Computed values

LiSr2Ge3 [Pnnm], r2SCAN structure, axes c < a < b by HSE06 + Boltzmann transport with a constant mean free path (remark: the same calculation in r2SCAN missed its lab check; so anisotropic that a polycrystal's value can lie far from the mean; numerically unsure, as it hardly conducts in one direction) -> ordinary Hall coefficient R$_{0}$ at 295 K in a weak field parallel to a (negative for electron-like carriers) 1.97 ×10⁻¹⁰ m³/C, ordinary R$_{H}$ at 295 K (H ∥ b, low-field limit, negative if electron-like) 16.3 ×10⁻¹⁰ m³/C, normal Hall coefficient at 295 K in a weak magnetic field parallel to c (negative for n-type conduction) 25.5 ×10⁻¹⁰ m³/C, direction-averaged ordinary low-field Hall coefficient R$_{H}$ at 295 K (negative for electrons) 14.6 ×10⁻¹⁰ m³/C
PdAl [P213], r2SCAN structure by HSE06 + Boltzmann transport with a constant relaxation time (remark: the same calculation in r2SCAN missed its lab check on Hall coefficients for a constant mean free path) -> ordinary low-field Hall coefficient R$_{H}$ at 295 K (negative for electrons) 1.84 ×10⁻¹⁰ m³/C
Ta$_{3}$S$_{2}$ [Aem2, No. 39], relaxed using the r2SCAN functional, c the shortest axis and b the longest by r2SCAN + Boltzmann transport with a constant mean free path (remark: this method missed its lab check; its Fermi surface is small, so slight doping could change this greatly; the bands' parts of the mean Hall coefficient nearly cancel, so unequal scattering could change even its sign; so anisotropic that a polycrystal's value can lie far from the mean) -> ordinary Hall coefficient R$_{0}$ at 295 K in a weak field parallel to a (negative for electron-like carriers) 289 ×10⁻¹⁰ m³/C, ordinary R$_{H}$ at 295 K (H ∥ b, low-field limit, negative if electron-like) -0.592 ×10⁻¹⁰ m³/C, normal Hall coefficient at 295 K in a weak magnetic field parallel to c (negative for n-type conduction) -121 ×10⁻¹⁰ m³/C, direction-averaged ordinary low-field Hall coefficient R$_{H}$ at 295 K (negative for electrons) 55.5 ×10⁻¹⁰ m³/C
HfGeTe [P4/nmm, No. 129], at the r2SCAN equilibrium geometry by HSE06 + Boltzmann transport with a constant mean free path (remark: the same calculation in r2SCAN missed its lab check; so anisotropic that a polycrystal's value can lie far from the mean) -> ordinary Hall coefficient R$_{0}$ at 295 K in a weak field parallel to a (negative for electron-like carriers) -13.9 ×10⁻¹⁰ m³/C, normal Hall coefficient at 295 K in a weak magnetic field parallel to c (negative for n-type conduction) 0.864 ×10⁻¹⁰ m³/C, direction-averaged ordinary low-field Hall coefficient R$_{H}$ at 295 K (negative for electrons) -8.96 ×10⁻¹⁰ m³/C
HfRe$_{2}$ [P6$_{3}$/mmc, No. 194], at the r2SCAN equilibrium geometry by r2SCAN + spin-orbit coupling + Boltzmann transport with a constant relaxation time (remark: the same calculation in r2SCAN missed its lab check on Hall coefficients for a constant mean free path) -> ordinary Hall coefficient R$_{0}$ at 295 K in a weak field parallel to a (negative for electron-like carriers) -0.812 ×10⁻¹⁰ m³/C, normal Hall coefficient at 295 K in a weak magnetic field parallel to c (negative for n-type conduction) 3.23 ×10⁻¹⁰ m³/C, direction-averaged ordinary low-field Hall coefficient R$_{H}$ at 295 K (negative for electrons) 0.535 ×10⁻¹⁰ m³/C
ZrRu$_{3}$C [Pm$\bar{3}$m, No. 221], at the r2SCAN equilibrium geometry by HSE06 + Boltzmann transport with a constant mean free path (remark: the same calculation in r2SCAN missed its lab check; the mean Hall coefficient's sign depends on the scattering that is assumed) -> ordinary low-field Hall coefficient R$_{H}$ at 295 K (negative for electrons) -0.286 ×10⁻¹⁰ m³/C
LuAg$_{4}$ [I4/m, No. 87], at the r2SCAN equilibrium geometry by LAK + Boltzmann transport with a constant relaxation time (remark: the same calculation in r2SCAN missed its lab check on Hall coefficients for a constant mean free path; a component's sign depends on the scattering that is assumed) -> ordinary Hall coefficient R$_{0}$ at 295 K in a weak field parallel to a (negative for electron-like carriers) 1.04 ×10⁻¹⁰ m³/C, normal Hall coefficient at 295 K in a weak magnetic field parallel to c (negative for n-type conduction) -1.15 ×10⁻¹⁰ m³/C, direction-averaged ordinary low-field Hall coefficient R$_{H}$ at 295 K (negative for electrons) 0.309 ×10⁻¹⁰ m³/C
ThCr2Si2-type LaPd$_{2}$As$_{2}$, at the r2SCAN equilibrium geometry by r2SCAN + spin-orbit coupling + Boltzmann transport with a constant mean free path (remark: the same calculation in r2SCAN missed its lab check) -> ordinary Hall coefficient R$_{0}$ at 295 K in a weak field parallel to a (negative for electron-like carriers) 4.04 ×10⁻¹⁰ m³/C, normal Hall coefficient at 295 K in a weak magnetic field parallel to c (negative for n-type conduction) 2.14 ×10⁻¹⁰ m³/C, direction-averaged ordinary low-field Hall coefficient R$_{H}$ at 295 K (negative for electrons) 3.41 ×10⁻¹⁰ m³/C
Mo$_{5}$As$_{4}$ [I4/m, No. 87], at the r2SCAN equilibrium geometry by r2SCAN + spin-orbit coupling + Boltzmann transport with a constant relaxation time (remark: the same calculation in r2SCAN missed its lab check on Hall coefficients for a constant mean free path; a component's sign depends on the scattering that is assumed; so anisotropic that a polycrystal's value can lie far from the mean) -> ordinary Hall coefficient R$_{0}$ at 295 K in a weak field parallel to a (negative for electron-like carriers) -3.88 ×10⁻¹⁰ m³/C, normal Hall coefficient at 295 K in a weak magnetic field parallel to c (negative for n-type conduction) -0.916 ×10⁻¹⁰ m³/C, direction-averaged ordinary low-field Hall coefficient R$_{H}$ at 295 K (negative for electrons) -2.89 ×10⁻¹⁰ m³/C
LuOs$_{3}$B$_{2}$ [P6/mmm, No. 191], at the r2SCAN equilibrium geometry by PBEsol + Boltzmann transport with a constant mean free path (remark: the same calculation in r2SCAN missed its lab check; the mean Hall coefficient's sign depends on the scattering that is assumed) -> ordinary Hall coefficient R$_{0}$ at 295 K in a weak field parallel to a (negative for electron-like carriers) 0.276 ×10⁻¹⁰ m³/C, normal Hall coefficient at 295 K in a weak magnetic field parallel to c (negative for n-type conduction) 0.435 ×10⁻¹⁰ m³/C, direction-averaged ordinary low-field Hall coefficient R$_{H}$ at 295 K (negative for electrons) 0.329 ×10⁻¹⁰ m³/C
Li$_{2}$CdGe [Fm$\bar{3}$m, No. 225], at the r2SCAN equilibrium geometry by r2SCAN + spin-orbit coupling + Boltzmann transport with a constant mean free path (remark: the same calculation in r2SCAN missed its lab check; the lattice has imaginary phonons at 295 K in one or more functionals; the mean Hall coefficient's sign depends on the scattering that is assumed) -> ordinary low-field Hall coefficient R$_{H}$ at 295 K (negative for electrons) 0.520 ×10⁻¹⁰ m³/C
TaCr$_{2}$ [P6$_{3}$/mmc, No. 194], at the r2SCAN equilibrium geometry by r2SCAN + spin-orbit coupling + Boltzmann transport with a constant mean free path (remark: the same calculation in r2SCAN missed its lab check; the mean Hall coefficient's sign depends on the scattering that is assumed) -> ordinary Hall coefficient R$_{0}$ at 295 K in a weak field parallel to a (negative for electron-like carriers) -0.449 ×10⁻¹⁰ m³/C, normal Hall coefficient at 295 K in a weak magnetic field parallel to c (negative for n-type conduction) 1.26 ×10⁻¹⁰ m³/C, direction-averaged ordinary low-field Hall coefficient R$_{H}$ at 295 K (negative for electrons) 0.122 ×10⁻¹⁰ m³/C
C15 TaV2 [Fd-3m], r2SCAN structure by PBEsol + Boltzmann transport with a constant relaxation time (remark: the same calculation in r2SCAN missed its lab check on Hall coefficients for a constant mean free path) -> ordinary low-field Hall coefficient R$_{H}$ at 295 K (negative for electrons) 2.67 ×10⁻¹⁰ m³/C
PdBi [P2$_{1}$/c, No. 14], relaxed using the r2SCAN functional, a the shortest axis and b the longest by LAK + Boltzmann transport with a constant relaxation time (remark: the same calculation in r2SCAN missed its lab check on Hall coefficients for a constant mean free path) -> direction-averaged ordinary low-field Hall coefficient R$_{H}$ at 295 K (negative for electrons) 0.968 ×10⁻¹⁰ m³/C
LaIr$_{2}$Si$_{2}$ [I4/mmm, No. 139], at the r2SCAN equilibrium geometry by PBEsol + Boltzmann transport with a constant mean free path (remark: the same calculation in r2SCAN missed its lab check; so anisotropic that a polycrystal's value can lie far from the mean) -> ordinary Hall coefficient R$_{0}$ at 295 K in a weak field parallel to a (negative for electron-like carriers) 3.66 ×10⁻¹⁰ m³/C, normal Hall coefficient at 295 K in a weak magnetic field parallel to c (negative for n-type conduction) -0.435 ×10⁻¹⁰ m³/C, direction-averaged ordinary low-field Hall coefficient R$_{H}$ at 295 K (negative for electrons) 2.29 ×10⁻¹⁰ m³/C
gamma-MoC [P$\bar{6}$m2, No. 187], at the r2SCAN equilibrium geometry by r2SCAN + Boltzmann transport with a constant mean free path (remark: this method missed its lab check) -> ordinary Hall coefficient R$_{0}$ at 295 K in a weak field parallel to a (negative for electron-like carriers) 4.17 ×10⁻¹⁰ m³/C, normal Hall coefficient at 295 K in a weak magnetic field parallel to c (negative for n-type conduction) 5.52 ×10⁻¹⁰ m³/C, direction-averaged ordinary low-field Hall coefficient R$_{H}$ at 295 K (negative for electrons) 4.62 ×10⁻¹⁰ m³/C
Lu$_{5}$Pb$_{3}$ [P6$_{3}$/mcm, No. 193], at the r2SCAN equilibrium geometry by HSE06 + Boltzmann transport with a constant relaxation time (remark: the same calculation in r2SCAN missed its lab check on Hall coefficients for a constant mean free path) -> ordinary Hall coefficient R$_{0}$ at 295 K in a weak field parallel to a (negative for electron-like carriers) -17.1 ×10⁻¹⁰ m³/C, normal Hall coefficient at 295 K in a weak magnetic field parallel to c (negative for n-type conduction) -2.67 ×10⁻¹⁰ m³/C, direction-averaged ordinary low-field Hall coefficient R$_{H}$ at 295 K (negative for electrons) -12.3 ×10⁻¹⁰ m³/C
Ca$_{3}$Ag$_{8}$ [Im$\bar{3}$m, No. 229], at the r2SCAN equilibrium geometry by LAK + Boltzmann transport with a constant mean free path (remark: the same calculation in r2SCAN missed its lab check) -> ordinary low-field Hall coefficient R$_{H}$ at 295 K (negative for electrons) -4.49 ×10⁻¹⁰ m³/C
Sc3Cu4Ge4 [Immm], r2SCAN structure, axes a < b < c by LAK + Boltzmann transport with a constant mean free path (remark: the same calculation in r2SCAN missed its lab check; a component's sign depends on the scattering that is assumed; so anisotropic that a polycrystal's value can lie far from the mean) -> ordinary Hall coefficient R$_{0}$ at 295 K in a weak field parallel to a (negative for electron-like carriers) 8.00 ×10⁻¹⁰ m³/C, ordinary R$_{H}$ at 295 K (H ∥ b, low-field limit, negative if electron-like) 5.23 ×10⁻¹⁰ m³/C, normal Hall coefficient at 295 K in a weak magnetic field parallel to c (negative for n-type conduction) 11.6 ×10⁻¹⁰ m³/C, direction-averaged ordinary low-field Hall coefficient R$_{H}$ at 295 K (negative for electrons) 8.27 ×10⁻¹⁰ m³/C
ZrBeSi [P6$_{3}$/mmc, No. 194], at the r2SCAN equilibrium geometry by r2SCAN + spin-orbit coupling + Boltzmann transport with a constant relaxation time (remark: the same calculation in r2SCAN missed its lab check on Hall coefficients for a constant mean free path) -> ordinary Hall coefficient R$_{0}$ at 295 K in a weak field parallel to a (negative for electron-like carriers) -7.64 ×10⁻¹⁰ m³/C, normal Hall coefficient at 295 K in a weak magnetic field parallel to c (negative for n-type conduction) -38.7 ×10⁻¹⁰ m³/C, direction-averaged ordinary low-field Hall coefficient R$_{H}$ at 295 K (negative for electrons) -18.0 ×10⁻¹⁰ m³/C
OsSi$_{2}$ [C2/m, No. 12], structure optimized with r2SCAN, axes chosen so that a > c > b by r2SCAN + Boltzmann transport with a constant relaxation time (remark: this method missed its lab check on Hall coefficients for a constant mean free path; it has a gap, or nearly one, in some functional, so may be no metal; a component's sign depends on the scattering that is assumed; so anisotropic that a polycrystal's value can lie far from the mean) -> direction-averaged ordinary low-field Hall coefficient R$_{H}$ at 295 K (negative for electrons) -21.6 ×10⁻¹⁰ m³/C
YPd2Si2 [I4/mmm], r2SCAN structure by r2SCAN + spin-orbit coupling + Boltzmann transport with a constant relaxation time (remark: the same calculation in r2SCAN missed its lab check on Hall coefficients for a constant mean free path) -> ordinary Hall coefficient R$_{0}$ at 295 K in a weak field parallel to a (negative for electron-like carriers) 1.07 ×10⁻¹⁰ m³/C, normal Hall coefficient at 295 K in a weak magnetic field parallel to c (negative for n-type conduction) -1.19 ×10⁻¹⁰ m³/C, direction-averaged ordinary low-field Hall coefficient R$_{H}$ at 295 K (negative for electrons) 0.316 ×10⁻¹⁰ m³/C
Al$_{6}$Re [Cmcm, No. 63], r2SCAN-relaxed structure, b < a < c by LAK + Boltzmann transport with a constant mean free path (remark: the same calculation in r2SCAN missed its lab check; the mean Hall coefficient's sign depends on the scattering that is assumed; so anisotropic that a polycrystal's value can lie far from the mean) -> ordinary Hall coefficient R$_{0}$ at 295 K in a weak field parallel to a (negative for electron-like carriers) -1.09 ×10⁻¹⁰ m³/C, ordinary R$_{H}$ at 295 K (H ∥ b, low-field limit, negative if electron-like) -2.26 ×10⁻¹⁰ m³/C, normal Hall coefficient at 295 K in a weak magnetic field parallel to c (negative for n-type conduction) 0.409 ×10⁻¹⁰ m³/C, direction-averaged ordinary low-field Hall coefficient R$_{H}$ at 295 K (negative for electrons) -0.979 ×10⁻¹⁰ m³/C
SrAu$_{2}$Sn$_{2}$ [P4/nmm, No. 129], at the r2SCAN equilibrium geometry by HSE06 + Boltzmann transport with a constant mean free path (remark: the same calculation in r2SCAN missed its lab check) -> ordinary Hall coefficient R$_{0}$ at 295 K in a weak field parallel to a (negative for electron-like carriers) 4.90 ×10⁻¹⁰ m³/C, normal Hall coefficient at 295 K in a weak magnetic field parallel to c (negative for n-type conduction) -0.962 ×10⁻¹⁰ m³/C, direction-averaged ordinary low-field Hall coefficient R$_{H}$ at 295 K (negative for electrons) 2.95 ×10⁻¹⁰ m³/C
Heusler ScPd$_{2}$Ga, at the r2SCAN equilibrium geometry by r2SCAN + Boltzmann transport with a constant relaxation time (remark: this method missed its lab check on Hall coefficients for a constant mean free path; the lattice has imaginary phonons at 295 K in one or more functionals) -> ordinary low-field Hall coefficient R$_{H}$ at 295 K (negative for electrons) 0.445 ×10⁻¹⁰ m³/C
YNiSn [Pnma, No. 62], r2SCAN-relaxed structure, b < a < c by PBEsol + Boltzmann transport with a constant mean free path (remark: the same calculation in r2SCAN missed its lab check; so anisotropic that a polycrystal's value can lie far from the mean) -> ordinary Hall coefficient R$_{0}$ at 295 K in a weak field parallel to a (negative for electron-like carriers) 5.17 ×10⁻¹⁰ m³/C, ordinary R$_{H}$ at 295 K (H ∥ b, low-field limit, negative if electron-like) -0.433 ×10⁻¹⁰ m³/C, normal Hall coefficient at 295 K in a weak magnetic field parallel to c (negative for n-type conduction) 2.85 ×10⁻¹⁰ m³/C, direction-averaged ordinary low-field Hall coefficient R$_{H}$ at 295 K (negative for electrons) 2.53 ×10⁻¹⁰ m³/C
B2 MgTl, at the r2SCAN equilibrium geometry by PBEsol + Boltzmann transport with a constant relaxation time (remark: the same calculation in r2SCAN missed its lab check on Hall coefficients for a constant mean free path) -> ordinary low-field Hall coefficient R$_{H}$ at 295 K (negative for electrons) -0.477 ×10⁻¹⁰ m³/C
LaRh [Cmcm, No. 63], relaxed using the r2SCAN functional, a the shortest axis and b the longest by r2SCAN + spin-orbit coupling + Boltzmann transport with a constant mean free path (remark: the same calculation in r2SCAN missed its lab check) -> ordinary Hall coefficient R$_{0}$ at 295 K in a weak field parallel to a (negative for electron-like carriers) -6.66 ×10⁻¹⁰ m³/C, ordinary R$_{H}$ at 295 K (H ∥ b, low-field limit, negative if electron-like) 14.8 ×10⁻¹⁰ m³/C, normal Hall coefficient at 295 K in a weak magnetic field parallel to c (negative for n-type conduction) -25.1 ×10⁻¹⁰ m³/C, direction-averaged ordinary low-field Hall coefficient R$_{H}$ at 295 K (negative for electrons) -5.64 ×10⁻¹⁰ m³/C
YRh2 [Fd-3m], r2SCAN structure by PBEsol + Boltzmann transport with a constant mean free path (remark: the same calculation in r2SCAN missed its lab check) -> ordinary low-field Hall coefficient R$_{H}$ at 295 K (negative for electrons) 2.63 ×10⁻¹⁰ m³/C
LaGaBi2 [P6/mmm], r2SCAN structure by r2SCAN + Boltzmann transport with a constant mean free path (remark: this method missed its lab check; without dispersion, so weakly bound layers or chains may lie too far apart; a component's sign depends on the scattering that is assumed; the bands' parts of the mean Hall coefficient nearly cancel, so unequal scattering could change even its sign; so anisotropic that a polycrystal's value can lie far from the mean) -> ordinary Hall coefficient R$_{0}$ at 295 K in a weak field parallel to a (negative for electron-like carriers) 1.99 ×10⁻¹⁰ m³/C, normal Hall coefficient at 295 K in a weak magnetic field parallel to c (negative for n-type conduction) 25.9 ×10⁻¹⁰ m³/C, direction-averaged ordinary low-field Hall coefficient R$_{H}$ at 295 K (negative for electrons) 9.95 ×10⁻¹⁰ m³/C
antiperovskite Ni$_{3}$CdN, at the r2SCAN equilibrium geometry by r2SCAN + Boltzmann transport with a constant mean free path (remark: this method missed its lab check; the mean Hall coefficient's sign depends on the scattering that is assumed; the bands' parts of the mean Hall coefficient nearly cancel, so unequal scattering could change even its sign) -> ordinary low-field Hall coefficient R$_{H}$ at 295 K (negative for electrons) 0.710 ×10⁻¹⁰ m³/C
Ca$_{2}$Ag$_{7}$ [Cmcm, No. 63], r2SCAN-relaxed structure, b < a < c by HSE06 + Boltzmann transport with a constant mean free path (remark: the same calculation in r2SCAN missed its lab check) -> ordinary Hall coefficient R$_{0}$ at 295 K in a weak field parallel to a (negative for electron-like carriers) 3.06 ×10⁻¹⁰ m³/C, ordinary R$_{H}$ at 295 K (H ∥ b, low-field limit, negative if electron-like) 2.03 ×10⁻¹⁰ m³/C, normal Hall coefficient at 295 K in a weak magnetic field parallel to c (negative for n-type conduction) 4.17 ×10⁻¹⁰ m³/C, direction-averaged ordinary low-field Hall coefficient R$_{H}$ at 295 K (negative for electrons) 3.09 ×10⁻¹⁰ m³/C